r2SCAN ΔSCF on r2SCAN+rVV10 geometries gives a surface Ir atom (bonded to 9 Ir, and to O of the adsorbate; 1.2 Å below the adsorbate-free surface's top heavy atom) beside adsorbed atomic O on Ir(111), with a quarter layer of O in fcc hollows (2×2) (coverage 0.98 per nm²) a binding energy of the Ir 4f7/2 photoemission line (zero at the Fermi level, calibrated using one measured line) of 60.47 eV, a ΔBE(Ir 4f7/2) vs. the substrate peak of -0.34 eV, an initial-state contribution to the Ir 4f7/2 core-level shift relative to the substrate peak of -0.37 eV and an Ir 4f7/2 core-level shift from the substrate line (final-state part only) of 0.03 eV.